Calculated properties

Cu$_2$CaSrSe$_4$ in P4/mmm, -2.25% biaxial strain in the (100) plane / GGA-PBE / lattice constant c: 7.978 Å / density: 4.998 g/cm³ / mean distance to the nearest neighbour: 2.617 Å / shortest distance from Ca to its first shell of neighbours: 3.050 Å / longest distance from Ca to its first shell of neighbours: 3.141 Å / strain normal to the (100) plane: 1.376 %
Zr$_2$PbBaO$_6$ in I4mm, +1% uniaxial strain along [100], other dimensions held / GGA-PBEsol / energy relative to the unstrained cell: 0.975 meV/atom / uniaxial stress, positive in tension: 2.522 GPa
GaSc$_3$Y$_3$N$_7$ in R3m / GGA-PBEsol (remark: doubtful: the gap is so narrow that the bands may be inverted) / electron effective mass: 0.26 m_e
Ti$_5$ZrN$_6$ in C2/m / LDA / density of states within about 0.4 eV of the Fermi level: 0.409 states/eV per atom